Simulation summary

PBEsol+DMFT run on MnCr2WO8 (space group Cmmm) (remark: not the ground state) finished: largest lasting moment of a d shell in the paramagnet = 2.963 μB, largest instantaneous moment of a d shell = 3.122 μB
HSE06 run on HMnCl3, In substituting for Mn in a sheet, 1 in 6 (remark: not the ground state; doubtful) finished: electron affinity = 4.72 eV
r²SCAN+D3(BJ) run on Cu2ZrS3 (space group P21/m), 2D sheet, 2 layers (remark: doubtful: the cells may differ in a second way, such as a distortion that only some of them made, so their differences needn't come from the stated change) finished: cleavage energy = 0.41 J/m²
mBEEF run on AgCrTiS4 (space group P2/m), cadmium on the silver site (site 1 of 2), 1 in 4 (remark: doubtful: the moment doesn't fit the electron count, so bands are partly filled on this k-mesh) finished: net spin moment of the cell = 11.89 μB, largest spin moment on one atom = 2.897 μB
r2SCAN run on Sr3PdP4(100) (space group Immm), 11.5 Å film finished: density of states within about 0.2 eV of the Fermi level = 0.500 states/eV per atom
r²SCAN+rVV10 run on Nb2WRuO8 (space group Cmmm), (010) surface, 10.3 Å film finished: work function = 4.02 eV
HISS run on LaRh2CoGa4 (space group R-3m) finished: density of states within about 0.2 eV of the Fermi level = 0.274 states/eV per atom
v2-sregTM run on MnFe6Ge6 (space group P6/mmm), gallium on the germanium site (site 1 of 3), 16.7% Ga finished: density of states within about 0.4 eV of the Fermi level = 0.587 states/eV per atom, spin polarisation near the Fermi level = -25.16 %, net spin moment of the cell = 14.57 μB, largest spin moment on one atom = 3.672 μB
r2SCAN run on NiSn(10-11) (space group P6/mmm), 8.3 Å film finished: surface energy = 1.19 J/m²
vdW-DF2 run on ordered AlAs0.75Sb0.25 (space group Cm), indium on the aluminum site (site 3 of 6), 1 in 24 finished: calculated widest gap near the Fermi level = 1.039 eV, calculated gap between filled and empty levels = 1.039 eV
r²SCAN+D3(BJ) run on WMo2ReSe8 (space group Pm), sheet, 3 layers finished: cleavage energy = 0.49 J/m²
LDA run on ScAl3As4S16 (space group I-4) (remark: doubtful: the cell and its end members may not have kept one structure) finished: energy of mixing from ScAsS4 and AlAsS4 in the I-4 structure = 10.10 meV/atom
PBEsol+DMFT run on VCrIrSi(110) (space group F-43m), 4.1 Å film finished: calculated band gap = 0.00 eV
r2SCAN run on ordered CsRbTe0.5Se0.5 (space group Imma) finished: shear modulus (Hill average) = 5.11 GPa, Young's modulus (Hill average) = 13.53 GPa, energy of mixing from CsRbTe and CsRbSe in the P4/nmm structure = 5.755 meV/atom, Poisson's ratio (Hill average) = 0.325, longitudinal speed of sound in a polycrystal = 2.379 km/s, transverse speed of sound in a polycrystal = 1.212 km/s
MS-PBEl run on SrTaF7(010) (space group P21/m), 14.4 Å film (remark: doubtful: it includes the strain energy of another functional's geometry) finished: surface energy = 0.16 J/m²
r²SCAN-L run on CaPtP (space group Pmc21), neutral boron in an interstitial position, 24-atom cell, from the pure elements (remark: doubtful: it includes the strain energy of another functional's geometry) finished: defect formation energy = 2.42 eV
HSE06 run on AgInSe2 (space group R-3m), lead on the indium site, 1 in 7 (remark: doubtful: it includes the strain energy of another functional's geometry) finished: substitution energy = 0.71 eV
HSE06 run on Ba2Cu4SnSb3 (space group P-4m2), neutral Ba vacancy, 30-atom cell finished: density of states within about 0.4 eV of the Fermi level = 0.328 states/eV per atom
PBEsol run on CaNi4Sb2 (space group P42/mnm) finished: volume = 15.9 Å³ per atom
PBEsol run on MgTa2Se4 (space group Pnnm) finished: hole mass (harmonic mean over directions) = 0.697 m_e, shear modulus (Hill average) = 48.48 GPa, Young's modulus (Hill average) = 121.0 GPa, highest zone-centre vibration of the computed cell = 337.2 cm⁻¹, Poisson's ratio (Hill average) = 0.248, longitudinal speed of sound in a polycrystal = 4.171 km/s
HISS run on MgY2F8(001) (space group C2/m), 4.3 Å film finished: calculated smallest direct gap = 10.51 eV
HSE06 run on InGa3AsSb3 (space group Pm), P substituting for Sb (site 2 of 3), 1 in 12 finished: substitution energy = -0.58 eV
r2SCAN run on scheelite-type BaMoO4, gallium on the molybdenum site, 12.5% Ga finished: net spin moment of the cell = 3 μB, largest spin moment on one atom = 0.637 μB
PBEsol+DMFT run on Pd3Te2 (space group R32) finished: largest lasting moment of a d shell in the paramagnet = 0.024 μB, largest instantaneous moment of a d shell = 0.736 μB, mass enhancement of the quasiparticles = 1.040